SevenNet-l3i5 (machine-learned potential) gives Ca3BiO6 in R-3, no. 148 a minimum optical phonon frequency ω_min at the Γ point (imaginary modes negative) of 131.9 cm⁻¹.
HSE06 gives GeHgS2 in P3m1, no. 156 a computed electronic band gap of 0.00 eV.